Q: What does r²SCAN+rVV10 give for the reaction BH3(g) → BH2* + H* (dissociative adsorption) at two neighbouring rebonded atoms at a step's foot (bare Si and bare Si) on otherwise H-passivated Si(001)-2×1 surface with rebonded SB steps (surface cell area 4.73 nm²)?
A: The r(B-Si), bond formed, in the product geometry is 1.92 Å and the r(H-Si), bond formed, in the product geometry is 1.49 Å.